First-principles data

Q: What does PBEsol give for a (11-20)-oriented CaCu2Al surface (R3m, no. 160) (10.4 Å thick film)?
A: The surface energy is 1.22 J/m2.

Task: estimate the PBEsol result for the neutral copper vacancy (V_Cu) in Ti2CuAl (Pmmm, no. 47) (32 atoms per supercell).
Answer: density of states within about 0.4 eV of the Fermi level 0.934 states/eV per atom

Q: What does PBEsol give for the (11-20) surface of Zr4GeC2As (P-6m2) (6.7 Å film)?
A: The surface energy is 2.12 J/m2.

Task: estimate the HSE06+D3(BJ) result for MgSn2O3 (Pmmn).
Answer: calculated widest gap near the Fermi level 1.511 eV and calculated gap between filled and empty levels 1.511 eV

Q: What does r2SCAN give for a gallium substitutional on boron (Ga_B) (next to 1 C) in B6C (R-3m, no. 166) (substituted fraction x = 1/48)?
A: The density of states within about 0.4 eV of the Fermi level is 0.128 states/eV per atom.

Q: What does r2SCAN give for a neutral Ta vacancy (site 1 of 2) in ZrTa2C3 (C2/c) (36-atom cell)?
A: The mean outward shift of the defect site's first shell of neighbours is 0.091 Å and the largest shift of a host atom is 0.124 Å.

Q: What does PBEsol+SOC give for the (010) surface of SmSeO3Cl (Pnma) (7.1 Å film)?
A: The net magnetic moment is 0.83 μB/atom.

Task: estimate the PBEsol result for a neutral Zn-on-Fe antisite in ScFeZn4 (F-43m) (24-atom cell).
Answer: mean outward shift of the defect site's first shell of neighbours 0.056 Å and largest shift of a host atom 0.060 Å